Computed values

Formula, Space group, Theory, Theoretical band gap [eV]
FrSrSb, P4/nmm, HSE06, 1.64
Ca6Ge2O, P21/c, r2SCAN, 0.58